Calculated properties

## barium strontium sulfide Ba2SrS3, film with its surfaces parallel to the (100) planes, ~11 Å slab cut parallel to {110} of the cubic parent structure, with Ra occupying the outermost Ba sites
HISS results
calculated band gap: 2.97 eV

## calcium manganese fluoride CaMnF6 [C2/m], (1 0 0) facet, slab thickness = 11.7 Å
HSE06 results
calculated band gap: 5.05 eV

## Zr-Ru-Rh compound Zr2RuRh [Amm2]
r²SCAN results
calculated band gap: 0.00 eV

## TaRu6Ga5 [Cmmm], (010) surface, 12.8 Å film
rMS-RPBEl results
calculated band gap: 0.00 eV

## La-Au compound LaAu2, film with its surfaces parallel to the (110) planes, ~8 Å thick, outermost Au replaced by Ag
r²SCAN results
calculated band gap: 0.00 eV

## cobalt platinum silicide CoPtSi [F-43m], (1 1 0) facet, slab thickness = 5.8 Å
GGA-PBEsol results
calculated band gap: 0.00 eV

## In3GaTe3Se, 2D sheet
HSE06 results
calculated band gap: 1.68 eV

## La3IrNi2Sn3 [P-62m], (10-10) surface, 12.8 Å film
GGA-PBEsol results
calculated band gap: 0.00 eV

## Pb2CdSeTe2 [C2/m]
HISS results
calculated band gap: 0.82 eV

## Hf-Ti-Zn compound Hf3TiZn [Cmcm]
GGA-PBEsol results
remark: doubtful: it relaxed to a cell whose proportions differ from the given one's by over 8%
calculated band gap: 0.00 eV

## Hf-Ti-Nb-Pd compound HfTiNbPd [P4mm], (1 1 0) facet, slab thickness = 11.5 Å
MVS results
calculated band gap: 0.00 eV

## Co-Ni-Ag-Al compound Co3NiAg2Al6 [I4mm]
r²SCAN results
calculated band gap: 0.00 eV